DFT results

PBE gives ordered CdS0.25Se0.25Te0.5 [C2/m] an energy of formation of -0.35 eV per atom. PET-OMat-S (machine-learned potential) gives HgPb2Te3 [Imm2] an energy of formation of -0.26 eV per atom. PBEsol predicts that CoFe5MnPt [P4/mmm] (remark: doubtful) has an energy of formation of -0.03 eV per atom. PBE gives ordered Ge0.1Si0.9 [R3m] an energy of formation of 0.01 eV per atom. PBE predicts that Al3BN4 [P3m1] has an energy of formation of -1.12 eV per atom. PBEsol predicts that CoGeNiSi [Pmm2] has an energy of formation of -0.36 eV per atom. LDA gives GaO4Sb [P3121] (remark: doubtful: it includes the strain energy of another functional's geometry) an energy of formation of -1.42 eV per atom. LDA gives Mn3Ni3Sn2 [Pm] (remark: doubtful: it includes the strain energy of another functional's geometry) an energy of formation of 0.09 eV per atom. r2SCAN predicts that AlN6Sc2Y3 [P2/m] has an energy of formation of -1.78 eV per atom. r2SCAN gives HfN4VZr2 [Pmm2] (magnetic ordering: ferromagnetic) (remark: doubtful: it includes the strain energy of another functional's geometry) an energy of formation of -1.81 eV per atom. RPBE gives Pb3SSe2SnTe [Pmm2] (remark: doubtful: it includes the strain energy of another functional's geometry) an energy of formation of -0.41 eV per atom. PET-OMat-S (machine-learned potential) predicts that IrPtPd2Si4 [Pm] has an energy of formation of -0.63 eV per atom. PET-OMat-S (machine-learned potential) predicts that ThAsTe [P4/nmm] has an energy of formation of -1.17 eV per atom. vdW-DF2 predicts that N5NbTi4 [Immm] has an energy of formation of -1.78 eV per atom. PBE gives ordered Sr0.75Ca0.25Se [Cmmm] an energy of formation of -2.04 eV per atom. rev-vdW-DF2 predicts that CuO4Pb2Zn [P4/mmm] (remark: doubtful: it includes the strain energy of another functional's geometry) has an energy of formation of -1.03 eV per atom.